Relaxed structures from a DFT study of these cases:
- W on Zn's site with added H near the interface of amorphous HfO2 on amorphous InGaZn4O7
- W on Zn's site near the interface of amorphous HfO2 on amorphous InGaZn4O7

They can include metastable forms and reference structures, such as a clean host or a free molecule. Learned potentials proposed many of the starting structures, and made any amorphous part.

A periodic cell (Ga11HHf40In11O157WZn43, charge +3), relaxed in r2SCAN:
264
Lattice="11 0 0 0 11 0 0 0 26.5684" pbc="T T T"
O 4.375 8.592 0.111
O 10.908 7.123 0.572
O 2.918 6.482 0.651
In 1.54 2.53 0.794
O 6.751 8.976 0.933
O 9.715 9.515 0.886
Zn 0.167 10.802 1.048
Zn 7.327 7.127 1.14
O 6.174 5.555 1.306
Zn 5.913 1.803 1.413
Zn 2.845 8.379 1.429
O 1.327 4.47 1.467
O 1.845 9.966 1.546
O 5.182 10.991 1.505
In 7.981 10.523 1.579
Zn 4.424 6.034 1.937
O 10.91 1.595 1.987
Zn 3.338 0.07 2.116
Zn 10.185 7.968 2.2
O 7.833 1.46 2.285
O 2.672 1.882 2.431
Zn 5.53 9.188 2.548
O 5.472 3.232 2.605
O 8.952 4.142 2.65
Ga 9.344 2.373 2.727
Zn 6.979 4.383 2.666
O 8.444 7.266 2.799
O 4.239 7.817 2.846
Zn 1.511 5.171 3.216
O 3.491 5.427 3.599
O 7.083 9.971 3.589
Zn 1.03 1.847 3.68
In 3.777 3.223 3.714
O 0.166 6.513 3.657
O 10.306 9.171 3.923
O 4.069 10.576 3.949
In 9.111 5.707 4.108
Zn 5.845 0.291 4.367
O 1.764 3.515 4.434
Zn 8.231 8.664 4.423
O 10.003 1.885 4.478
O 7.157 4.895 4.599
Ga 3.693 7.067 4.556
O 2.251 8.351 4.666
Zn 10.192 10.954 4.666
Ga 0.455 7.959 4.773
O 5.059 2.082 5.04
O 1.344 0.322 5.088
Ga 2.821 10.066 5.126
Zn 6.411 3.379 5.423
O 8.33 7.204 5.697
O 5.111 7.408 5.681
Zn 1.101 4.644 5.914
O 10.112 4.962 5.87
Zn 6.581 6.168 6.03
Zn 9.617 3.067 6.062
O 8.98 10.44 6.096
O 2.438 6.03 6.268
O 6.105 10.898 6.375
O 0.139 7.924 6.59
Ga 1.234 1.341 6.651
O 7.825 2.458 6.718
Zn 5.484 9.025 6.676
Zn 4.74 1.324 6.775
O 3.497 9.642 6.818
Ga 7.775 0.553 6.907
O 5.472 4.54 6.875
O 0.474 2.966 6.955
In 9.549 6.543 7.325
Zn 10.21 9.553 7.313
O 2.913 1.225 7.431
Zn 3.791 5.244 7.441
Zn 2.096 7.585 7.442
O 0.245 0.208 7.754
O 7.77 5.498 8.056
O 6.463 8.365 8.313
In 6.696 3.636 8.378
Ga 2.825 10.518 8.398
O 5.303 2.033 8.534
O 7.837 0.314 8.728
Zn 0.663 3.893 8.734
O 1.809 8.999 8.749
O 10.784 5.63 8.814
O 3.63 6.857 8.783
O 9.555 8.429 8.832
O 2.642 4.123 8.878
Zn 3.378 2.35 9.226
Zn 4.699 8.377 9.341
Ga 0.291 0.926 9.459
Zn 5.867 0.513 9.557
In 6.758 6.437 9.585
O 4.317 10.275 9.577
In 7.824 9.356 9.714
O 2.093 0.707 9.845
O 10.672 2.574 9.819
O 5.382 4.875 10.051
In 0.357 9.039 10.129
Zn 8.307 1.385 10.421
O 7.41 3.125 10.404
In 3.348 5.513 10.381
O 10.229 10.773 10.431
Ga 10.252 5.986 10.509
O 6.061 7.96 10.807
O 8.404 6.156 10.987
O 7.022 10.924 11.047
O 4.077 2.055 11.11
Zn 5.606 3.316 11.32
O 0.233 7.344 11.272
In 3.422 10.945 11.523
Zn 8.412 4.259 11.65
H 9.652 8.349 11.574
O 10.416 4.592 11.737
O 8.805 8.832 11.687
Zn 10.747 2.66 11.773
O 1.69 9.752 11.929
O 2.263 4.589 11.98
O 3.629 6.898 12.103
O 9.085 1.607 12.302
Zn 2.668 2.662 12.328
Zn 9.557 10.693 12.256
Zn 1.934 7.917 12.414
Ga 5.144 7.917 12.439
O 4.808 9.705 12.583
Zn 8.144 7.266 12.68
O 0.988 1.796 12.937
Zn 6.461 10.766 12.883
O 5.146 3.952 13.118
Zn 0.636 5.324 13.099
Zn 3.549 5.129 13.404
O 6.405 7.011 13.475
O 3.583 0.725 13.581
O 8.178 4.097 13.574
Zn 1.2 10.812 13.697
O 6.529 1.594 13.751
Ga 8.275 2.253 13.912
O 1.237 6.989 13.939
O 10.204 9.936 13.873
Zn 6.413 4.984 14.059
O 9.625 6.844 14.055
O 2.914 3.131 14.326
O 7.226 9.617 14.259
Hf 4.763 2.211 14.628
O 10.899 4.206 14.617
Zn 4.22 10.204 14.656
W 10.722 8.174 14.879
O 4.45 8.307 14.902
O 1.571 9.24 14.923
Hf 1.108 2.602 14.96
O 9.388 1.499 15.199
O 3.282 5.669 15.192
Hf 9.246 5.127 15.392
Hf 8.726 10.341 15.366
O 7.3 5.87 15.549
Hf 6.52 7.846 15.533
O 1.17 0.739 15.558
Hf 2.638 7.53 15.664
O 4.749 0.732 16.025
O 5.114 3.748 15.989
O 8.512 8.347 16.058
O 8.149 3.66 16.208
O 0.726 7.346 16.384
O 10.464 9.617 16.358
O 7.498 0.496 16.469
O 1.768 3.334 16.758
Hf 3.371 4.633 16.938
O 5.617 6.693 17.028
O 5.944 9.205 16.99
Hf 1.363 10.348 17.048
O 2.949 9.079 17.147
O 9.616 5.861 17.204
Hf 8.675 2.016 17.329
Hf 6.59 4.768 17.401
O 3.081 6.55 17.573
Hf 10.109 7.828 17.568
Hf 5.83 0.174 17.662
O 10.215 0.823 18.102
Hf 4.562 8.064 18.098
O 1.992 0.818 18.177
O 10.122 3.405 18.201
O 7.233 3.007 18.395
O 4.781 4.408 18.427
Hf 0.879 2.389 18.551
O 0.36 9.287 18.66
O 7.592 5.868 18.841
O 7.558 0.487 18.891
O 8.714 8.683 18.885
O 4.762 9.975 18.965
O 5.093 1.577 19.196
O 2.203 3.975 19.183
Hf 9.443 5.088 19.289
O 0.137 6.632 19.25
Hf 9.321 10.606 19.597
O 5.524 7.474 19.803
Hf 4.128 3.323 20.057
Hf 7.589 7.692 20.27
Hf 7.15 2.06 20.358
Hf 1.584 5.586 20.351
O 0.531 2.031 20.504
O 8.541 3.692 20.52
Hf 1.089 8.842 20.464
Hf 4.323 0.052 20.552
O 2.625 7.454 20.608
O 2.371 10.361 20.612
O 8.956 1.178 20.8
O 10.81 4.649 20.875
O 8.901 6.439 20.99
O 3.262 1.76 21.089
O 5.812 3.481 21.101
O 10.817 10.368 21.05
O 8.276 9.546 21.242
O 3.401 4.884 21.305
O 6.13 0.547 21.406
Hf 9.941 2.762 21.654
Hf 4.62 7.39 21.676
O 4.669 9.47 21.845
Hf 1.535 0.819 21.865
O 10.949 7.915 22.027
O 6.653 7.986 22.14
O 1.302 5.828 22.439
O 5.668 5.895 22.615
Hf 10.028 5.956 22.629
O 7.75 2.51 22.675
Hf 6.556 10.031 22.675
O 1.531 3.055 22.851
Hf 9.886 9.835 22.873
O 10.771 1.116 22.992
Hf 6.454 4.08 22.996
O 1.467 9.673 22.98
Hf 2.778 4.465 23.239
O 10.174 3.954 23.312
O 3.524 7.387 23.372
O 8.154 5.465 23.485
Hf 1.493 7.652 23.495
O 4.549 3.442 23.621
O 8.252 10.837 23.556
O 2.499 0.868 23.698
O 8.873 8.151 23.708
Hf 7.037 7.097 24.103
O 5.686 0.598 24.227
Hf 0.381 2.467 24.547
O 10.903 6.709 24.535
O 6.059 8.916 24.484
Hf 7.694 1.468 24.642
O 2.389 5.696 24.841
O 10.704 9.697 24.778
Hf 4.062 1.821 24.857
O 7.106 3.541 24.994
Zn 9.032 4.117 25.021
Hf 1.812 10.418 24.96
O 9.461 2.066 25.187
O 5.548 6.093 25.232
O 2.082 8.417 25.299
O 2.328 2.967 25.407
Hf 3.865 7.146 25.462
Hf 9.806 8.11 25.684
O 3.616 0.011 25.812
O 10.907 4.107 25.806
O 8.123 7.051 25.909
O 0.832 0.901 26.017
Hf 5.532 10.163 26.086
O 7.247 0.379 26.31
Zn 5.851 4.39 26.291
O 5.002 2.616 26.415
Hf 1.047 5.654 26.429

A periodic cell (Ga11HHf40In11O157WZn43, charge +3), relaxed in r2SCAN:
264
Lattice="11 0 0 0 11 0 0 0 26.5684" pbc="T T T"
O 4.389 8.612 0.096
O 10.939 7.109 0.543
O 2.959 6.461 0.63
In 1.462 2.527 0.853
O 6.768 8.974 0.91
O 9.715 9.489 0.877
Zn 0.138 10.794 1.05
Zn 7.334 7.123 1.117
O 6.182 5.556 1.305
Zn 5.906 1.813 1.424
Zn 2.854 8.375 1.378
O 1.871 9.982 1.403
O 1.293 4.489 1.489
O 5.181 10.998 1.484
In 7.987 10.521 1.567
Zn 4.42 6.004 1.936
O 10.86 1.571 2.028
Zn 3.33 0.08 2.092
Zn 10.183 7.927 2.181
O 7.798 1.452 2.298
O 2.628 1.866 2.472
Zn 5.532 9.193 2.497
O 5.403 3.257 2.583
O 8.912 4.131 2.679
Zn 6.938 4.376 2.682
Ga 9.301 2.365 2.766
O 8.436 7.259 2.795
O 4.239 7.827 2.809
Zn 1.488 5.187 3.237
O 3.468 5.453 3.624
O 7.066 9.965 3.576
Zn 0.996 1.845 3.716
In 3.738 3.223 3.733
O 0.134 6.521 3.668
O 10.293 9.173 3.919
O 4.037 10.572 3.929
In 9.071 5.705 4.12
Zn 5.817 0.272 4.365
Zn 8.209 8.653 4.404
O 9.966 1.882 4.51
O 1.727 3.526 4.45
Ga 3.709 7.123 4.507
O 7.105 4.896 4.612
O 2.237 8.352 4.69
Zn 10.16 10.947 4.673
Ga 0.433 7.962 4.784
O 5.027 2.08 5.045
O 1.315 0.322 5.109
Ga 2.803 10.079 5.132
Zn 6.365 3.385 5.459
O 8.278 7.205 5.703
O 5.075 7.432 5.691
Zn 1.043 4.631 5.94
O 10.056 4.96 5.883
Zn 6.528 6.173 6.035
Zn 9.57 3.067 6.088
O 8.95 10.449 6.107
O 2.345 5.987 6.372
O 6.088 10.903 6.372
O 0.084 7.922 6.596
Ga 1.196 1.345 6.669
O 7.782 2.47 6.742
Zn 5.456 9.037 6.708
Zn 4.698 1.303 6.778
O 3.512 9.729 6.817
Ga 7.747 0.565 6.915
O 5.43 4.559 6.907
O 0.422 2.963 6.981
In 9.495 6.542 7.332
Zn 10.174 9.556 7.316
O 2.873 1.261 7.455
Zn 3.741 5.236 7.494
Zn 1.992 7.512 7.518
O 0.214 0.205 7.771
O 7.731 5.505 8.098
In 6.651 3.647 8.411
O 6.416 8.373 8.357
Ga 2.794 10.528 8.399
O 5.27 2.033 8.537
O 7.808 0.323 8.736
O 1.777 9 8.734
Zn 0.632 3.905 8.754
O 10.748 5.643 8.822
O 9.521 8.437 8.843
O 2.601 4.126 8.947
O 3.586 6.853 8.855
Zn 3.352 2.356 9.24
Zn 4.652 8.378 9.395
Ga 0.256 0.935 9.469
Zn 5.836 0.518 9.563
In 6.711 6.445 9.623
O 4.282 10.282 9.586
In 7.796 9.367 9.723
O 10.624 2.579 9.826
O 2.056 0.705 9.856
O 5.349 4.868 10.09
In 0.324 9.05 10.121
Zn 8.275 1.398 10.427
O 7.37 3.132 10.439
O 10.194 10.78 10.442
In 3.325 5.507 10.456
Ga 10.206 5.994 10.516
O 6.002 7.944 10.864
O 8.366 6.168 11.011
O 4.047 2.061 11.128
O 6.994 10.932 11.052
O 0.198 7.353 11.268
Zn 5.57 3.323 11.372
In 3.391 10.95 11.52
H 9.609 8.359 11.579
Zn 8.366 4.276 11.684
O 10.372 4.599 11.746
O 8.761 8.838 11.696
Zn 10.697 2.669 11.776
O 1.657 9.749 11.914
O 2.225 4.594 12.049
O 3.59 6.886 12.183
O 9.041 1.612 12.32
Zn 2.631 2.658 12.338
Zn 9.534 10.704 12.265
Zn 1.896 7.907 12.375
Ga 5.099 7.916 12.517
O 4.784 9.724 12.578
Zn 8.093 7.282 12.698
O 0.938 1.803 12.934
Zn 6.443 10.769 12.883
Zn 0.587 5.314 13.114
O 5.099 3.959 13.175
O 6.38 6.982 13.522
O 3.501 0.724 13.587
O 8.134 4.108 13.612
Zn 3.473 5.082 13.55
Zn 1.2 10.835 13.671
O 6.479 1.594 13.767
Ga 8.227 2.258 13.928
O 1.2 6.999 13.924
O 10.155 9.905 13.868
Zn 6.385 4.987 14.111
O 9.587 6.831 14.077
O 2.868 3.127 14.332
O 7.151 9.592 14.274
O 10.848 4.214 14.642
Zn 4.238 10.219 14.618
Hf 4.715 2.204 14.664
O 4.422 8.304 14.82
W 10.694 8.163 14.868
O 1.57 9.262 14.882
Hf 1.054 2.6 14.961
O 9.334 1.484 15.205
O 3.142 5.662 15.357
Hf 8.667 10.309 15.357
O 1.114 0.732 15.545
Hf 9.219 5.139 15.454
Hf 2.609 7.583 15.575
Hf 6.444 7.819 15.595
O 7.255 5.871 15.655
O 4.729 0.667 16.027
O 5.06 3.706 16.018
O 8.463 8.338 16.074
O 8.133 3.655 16.24
O 10.441 9.604 16.321
O 0.737 7.379 16.387
O 7.459 0.455 16.475
O 1.72 3.298 16.755
O 5.332 6.617 16.989
O 5.88 9.112 17.048
Hf 1.345 10.33 17.015
Hf 3.311 4.591 17.101
O 2.88 8.917 17.171
Hf 8.656 1.975 17.332
O 9.686 5.865 17.261
Hf 6.546 4.701 17.434
Hf 10.112 7.86 17.573
Hf 5.807 0.098 17.681
O 2.016 0.78 18.122
O 10.227 0.825 18.064
O 2.918 6.297 18.121
O 10.112 3.366 18.197
Hf 4.436 7.944 18.237
O 7.255 2.987 18.434
Hf 0.878 2.333 18.522
O 4.815 4.288 18.473
O 0.274 9.422 18.634
O 7.556 5.84 18.797
O 7.575 0.458 18.888
O 8.698 8.693 18.858
O 4.706 9.903 18.967
O 2.278 3.851 19.13
O 5.081 1.503 19.195
Hf 9.388 5.014 19.288
O 0.3 6.932 19.324
Hf 9.373 10.588 19.58
O 5.602 7.452 19.819
Hf 4.147 3.231 20.091
Hf 1.784 5.683 20.078
Hf 7.631 7.718 20.285
Hf 7.184 2.014 20.397
Hf 1.056 8.767 20.382
O 0.645 1.989 20.495
O 2.776 7.568 20.51
O 8.562 3.695 20.56
O 2.375 10.311 20.556
Hf 4.328 10.982 20.563
O 10.927 4.668 20.689
O 9.031 1.195 20.753
O 8.981 6.443 20.905
O 5.836 3.441 21.102
O 10.867 10.353 21.051
O 3.315 1.677 21.189
O 3.501 4.973 21.158
O 8.343 9.543 21.231
O 6.167 0.491 21.381
Hf 10.069 2.752 21.585
Hf 4.668 7.403 21.675
Hf 1.574 0.703 21.87
O 4.676 9.464 21.899
O 6.694 8.006 22.142
O 10.946 8.002 22.055
O 1.374 5.96 22.27
Hf 10.161 5.931 22.505
O 5.702 5.896 22.608
O 7.731 2.469 22.653
Hf 6.561 10.05 22.734
O 10.814 1.177 22.92
O 1.673 3.244 22.925
Hf 9.878 9.856 22.86
Hf 6.511 4.084 22.977
O 1.617 9.731 23.018
Hf 2.903 4.666 23.123
O 10.262 3.974 23.202
O 3.531 7.308 23.341
O 8.233 5.497 23.406
Hf 1.507 7.711 23.484
O 8.271 10.879 23.536
O 4.586 3.495 23.621
O 2.331 1 23.802
O 8.835 8.247 23.752
Hf 7.089 7.085 24.093
O 5.709 0.575 24.206
Hf 0.523 2.462 24.505
O 10.916 6.713 24.462
O 6.041 8.883 24.489
Hf 7.734 1.506 24.639
O 10.759 9.675 24.741
O 2.411 5.696 24.82
Hf 4.048 1.899 24.86
Zn 9.127 4.135 24.921
O 7.185 3.59 24.958
Hf 1.835 10.431 25.041
O 9.53 2.091 25.076
O 5.583 6.098 25.225
O 2.117 8.403 25.299
Hf 3.901 7.153 25.447
O 2.388 2.934 25.582
O 10.971 4.099 25.749
Hf 9.83 8.1 25.654
O 3.658 0.042 25.767
O 8.164 7.013 25.901
O 0.799 0.897 26.051
Hf 5.555 10.187 26.054
O 7.29 0.375 26.29
Zn 5.916 4.407 26.264
O 5.124 2.606 26.362
Hf 1.086 5.636 26.412

A periodic cell (Ga11HHf40In11O157WZn43, charge +3), relaxed in r2SCAN:
264
Lattice="11 0 0 0 11 0 0 0 26.5684" pbc="T T T"
O 4.361 8.582 0.13
O 10.89 7.115 0.58
O 2.904 6.474 0.669
In 1.564 2.51 0.797
O 6.742 8.969 0.943
O 9.706 9.512 0.891
Zn 0.162 10.793 1.075
Zn 7.322 7.119 1.157
O 6.173 5.545 1.302
Zn 5.903 1.785 1.422
O 1.325 4.444 1.462
Zn 2.85 8.362 1.49
O 1.849 9.958 1.526
O 5.172 10.974 1.53
In 7.975 10.512 1.599
O 10.916 1.588 1.984
Zn 4.43 6.021 1.958
Zn 3.332 0.042 2.164
Zn 10.177 7.96 2.212
O 7.832 1.45 2.292
O 2.682 1.863 2.434
O 5.464 3.234 2.581
O 8.954 4.131 2.634
Zn 5.54 9.155 2.583
Ga 9.347 2.362 2.732
Zn 6.982 4.369 2.666
O 8.438 7.258 2.795
O 4.249 7.791 2.867
Zn 1.514 5.153 3.212
O 3.492 5.402 3.595
O 0.168 6.499 3.633
O 7.086 9.957 3.6
Zn 1.03 1.84 3.68
In 3.79 3.209 3.72
O 10.31 9.159 3.91
O 4.067 10.559 3.996
In 9.113 5.698 4.099
Zn 5.851 0.275 4.375
O 1.778 3.503 4.426
O 10.011 1.872 4.476
Zn 8.256 8.68 4.462
O 7.165 4.877 4.595
Ga 3.663 7.021 4.603
O 2.248 8.345 4.573
Zn 10.214 10.939 4.684
Ga 0.465 7.942 4.752
O 5.089 2.066 5.026
O 1.341 0.293 5.065
Ga 2.805 10.022 5.151
Zn 6.442 3.359 5.429
O 8.352 7.183 5.676
O 5.124 7.376 5.674
O 10.133 4.949 5.842
Zn 1.126 4.669 5.898
Zn 6.605 6.145 6.047
Zn 9.644 3.058 6.067
O 8.992 10.385 6.091
O 2.47 6.074 6.227
O 6.097 10.864 6.389
Ga 1.268 1.336 6.62
O 0.184 7.917 6.567
O 7.847 2.418 6.714
Zn 5.482 8.989 6.662
Zn 4.757 1.321 6.766
Ga 7.793 0.505 6.901
O 0.531 2.973 6.911
O 5.465 4.503 6.864
O 3.392 9.476 6.857
In 9.573 6.544 7.305
Zn 10.297 9.554 7.333
O 2.942 1.121 7.376
Zn 3.804 5.269 7.413
Zn 2.1 7.675 7.488
O 0.232 0.26 7.716
O 7.767 5.475 7.983
O 6.494 8.329 8.272
In 6.708 3.622 8.369
Ga 2.779 10.456 8.43
O 5.318 2.022 8.527
O 7.849 0.273 8.725
Zn 0.717 3.851 8.693
O 10.76 5.531 8.742
O 9.535 8.371 8.741
O 3.61 6.883 8.76
O 1.615 9.066 8.84
O 2.692 4.114 8.859
Zn 3.421 2.341 9.226
Zn 4.765 8.336 9.292
Ga 0.383 0.896 9.445
Zn 5.914 0.492 9.516
O 4.355 10.23 9.528
In 6.86 6.408 9.571
In 7.841 9.321 9.728
O 2.193 0.772 9.826
O 10.747 2.553 9.8
O 5.425 4.891 10.043
In 3.351 5.535 10.349
In 0.087 8.89 10.268
Zn 8.376 1.362 10.405
O 7.474 3.118 10.395
O 10.305 10.836 10.441
Ga 10.397 5.894 10.476
O 6.167 7.963 10.759
O 8.538 6.12 10.935
O 0.726 7.058 11.015
O 4.174 2.046 11.134
O 7.029 10.967 11.057
Zn 5.673 3.334 11.314
O 9.015 8.863 11.468
In 3.574 10.924 11.46
Zn 8.5 4.245 11.64
Zn 10.795 2.59 11.741
O 10.502 4.537 11.751
O 1.859 9.792 11.948
O 2.381 4.577 11.991
O 3.803 6.864 12.092
Zn 9.501 10.622 12.222
O 9.138 1.58 12.325
Zn 2.755 2.671 12.314
Zn 2.116 7.91 12.28
Ga 5.302 7.908 12.403
Zn 8.364 7.421 12.514
O 4.917 9.68 12.607
O 1.069 1.849 12.949
H 0.174 8.487 12.898
Zn 6.553 10.777 12.899
O 5.249 3.963 13.146
Zn 0.756 5.283 13.053
Zn 3.677 5.166 13.379
O 6.614 7.078 13.432
O 3.627 0.676 13.582
O 8.282 4.1 13.584
Zn 1.647 10.962 13.619
O 6.587 1.593 13.788
Ga 8.34 2.243 13.909
Zn 6.561 5.071 13.939
O 1.415 6.938 13.864
O 9.919 9.87 13.948
O 9.689 6.955 14.064
O 2.974 3.106 14.355
O 7.136 9.657 14.419
Hf 4.824 2.222 14.648
O 10.964 4.239 14.644
W 10.929 8.326 14.555
O 1.613 9.225 14.722
Zn 4.39 10.162 14.656
O 4.448 8.239 14.925
Hf 1.154 2.615 14.965
O 3.354 5.634 15.187
O 9.379 1.491 15.263
Hf 9.322 5.196 15.391
O 1.229 0.712 15.509
O 7.329 5.878 15.553
Hf 2.637 7.465 15.622
Hf 6.533 7.825 15.562
Hf 8.649 10.292 15.554
O 4.757 0.714 16.015
O 5.143 3.703 16.043
O 0.535 7.283 16.111
O 8.231 3.735 16.235
O 8.424 8.347 16.272
O 10.53 9.53 16.285
O 7.462 0.545 16.561
O 1.799 3.324 16.781
Hf 3.397 4.616 16.936
O 5.593 6.667 17.045
O 5.886 9.203 17.024
O 2.865 9.071 17.057
Hf 1.351 10.402 17.066
O 9.644 5.895 17.239
Hf 8.702 2.065 17.295
Hf 6.594 4.766 17.389
O 3.016 6.554 17.523
Hf 10.152 7.845 17.64
Hf 5.773 0.184 17.707
O 10.152 0.764 18.08
Hf 4.516 8.069 18.085
O 1.957 0.839 18.215
O 10.13 3.405 18.23
O 7.213 2.962 18.372
O 4.764 4.422 18.454
Hf 0.883 2.438 18.601
O 0.421 9.261 18.636
O 7.569 5.856 18.847
O 8.776 8.648 18.945
O 7.443 0.372 18.999
O 4.625 9.985 18.955
O 5.048 1.585 19.212
O 2.173 3.992 19.221
Hf 9.413 5.099 19.312
O 0.132 6.673 19.262
Hf 9.248 10.623 19.632
O 5.49 7.501 19.796
Hf 4.108 3.34 20.084
Hf 7.556 7.694 20.292
Hf 7.11 2.049 20.356
Hf 1.56 5.592 20.407
O 0.479 2.035 20.522
O 8.512 3.688 20.505
Hf 1.064 8.848 20.488
Hf 4.277 0.057 20.575
O 2.6 7.455 20.629
O 2.329 10.374 20.648
O 8.918 1.194 20.809
O 10.776 4.668 20.891
O 8.864 6.437 21.005
O 3.22 1.773 21.093
O 5.796 3.481 21.112
O 10.769 10.354 21.055
O 3.369 4.88 21.34
O 8.222 9.546 21.26
O 6.075 0.569 21.442
Hf 9.892 2.78 21.681
Hf 4.595 7.383 21.687
O 4.643 9.468 21.848
Hf 1.493 0.835 21.891
O 10.937 7.891 22.029
O 6.62 7.981 22.155
O 1.281 5.808 22.475
O 5.646 5.885 22.608
O 7.747 2.522 22.685
Hf 9.986 5.979 22.67
Hf 6.522 10.038 22.688
O 1.483 3.031 22.853
Hf 9.868 9.82 22.896
O 10.729 1.114 23.008
Hf 6.431 4.078 23.014
O 1.411 9.664 22.996
O 10.14 3.969 23.331
Hf 2.74 4.43 23.283
O 3.513 7.396 23.387
O 8.117 5.462 23.501
Hf 1.482 7.641 23.511
O 4.527 3.429 23.623
O 8.232 10.826 23.569
O 2.493 0.843 23.698
O 8.871 8.117 23.699
Hf 7.005 7.097 24.119
O 5.674 0.596 24.234
O 6.048 8.921 24.498
Hf 0.344 2.464 24.569
O 10.889 6.71 24.551
Hf 7.674 1.456 24.66
O 10.672 9.699 24.8
Hf 4.052 1.801 24.858
O 2.369 5.696 24.855
O 7.082 3.53 25.008
Zn 9.003 4.114 25.048
Hf 1.795 10.411 24.978
O 9.434 2.063 25.214
O 5.524 6.081 25.231
O 2.063 8.412 25.309
O 2.311 2.975 25.378
Hf 3.844 7.14 25.486
Hf 9.789 8.107 25.707
O 3.603 0 25.819
O 10.883 4.11 25.811
O 8.102 7.054 25.912
O 0.824 0.905 26.021
Hf 5.516 10.151 26.118
O 7.229 0.377 26.326
Zn 5.828 4.375 26.311
O 4.975 2.6 26.419
Hf 1.032 5.646 26.449
